Calculated properties

Compound & Symmetry & System & Method & Remark & Isotropic ²⁷Al hyperfine coupling a [MHz] & Axial ²⁷Al hyperfine coupling b (A∥ = a + 2b) [MHz] \\
\hline
wurtzite aluminium nitride & - & complex formed by beryllium substituting for aluminum and magnesium substituting for aluminum, charge 0, spin 1, about C1 symmetry, nucleus: Al with 4 N at 1.87 to 1.90 Å, 1.89 Å from the atom with the most spin & r²SCAN on HSE06 geometries & the isotropic part lacks core polarization & -13.7 & 0.42 \\
alpha-Al2O3 & R-3c & Ta on Al's site, charge -3, spin 1/2, about C1 symmetry, nucleus: Al with 5 O at 1.82 to 2.10 Å, 2.52 Å from the atom with the most spin & hybrid DFT (HSE06) & this charge is never the stable one; the isotropic part lacks core polarization & 71.3 & 5.42 \\